Calculated properties

We ran PBEsol on Si: the Si(001) surface with 6 O added, structure f358d9 and found that its energy from the start is 0.53 eV.